Ti6Ni5Ga in P-1
functional: r2SCAN
volume: 13.8 Å3/atom

Zn3Ga in Pm-3m, No. 221
functional: r2SCAN
volume: 15.1 Å3/atom

K2NbBr6 in I4/mmm, No. 139
functional: r2SCAN+rVV10
volume: 31.2 Å3/atom

RhRuNbO6 in P-31c, No. 163
functional: r2SCAN
volume: 10.7 Å3/atom

LiBiI4 in P2/m, No. 10
functional: r2SCAN+rVV10
volume: 37.4 Å3/atom

TlGdS2 in P63/mmc, No. 194
functional: r2SCAN+rVV10
volume: 26.3 Å3/atom

ordered YIn0.2Al0.8 in P4/mmm, No. 123
functional: r2SCAN
volume: 24.0 Å3/atom

ScZr2Nb in P4/mmm
functional: r2SCAN
volume: 22.2 Å3/atom